First-principles data

DFT-r2SCAN predicts that cubic SnAuPdMg (F$\bar{4}$3m) has a lightness in the CIE L*a*b* color space of 82, a color coordinate a* of -1, a CIELAB yellow-blue coordinate b* of -2 and a metric chroma C*$_{ab}$ of 2.
DFT-r2SCAN predicts that Pd4AuHgAs (P4/mmm) has a mean imaginary dielectric constant ε₂ due to interband transitions at wavelengths of 800 to 2500 nm of 35.
DFT-r2SCAN predicts that monoclinic BiGdO$_{4}$ (P2$_{1}$/c) has a 5d orbital population per Gd atom (occupied states) of 1.1, an occupied Gd 5d band centre relative to the VBM of -2.15 eV, a 4f orbital population per Gd atom (occupied states) of 7.1, an occupied Gd 4f band centre relative to the VBM of -1.91 eV, a 6s orbital population per Bi atom (occupied states) of 1.0 and an occupied Bi 6s band centre relative to the VBM of -8.56 eV.
DFT-r2SCAN gives tetragonal lithium amide an average Bader charge of Li of 0.88 e, an average Bader charge of N of -1.50 e and an average Bader charge of H of 0.31 e.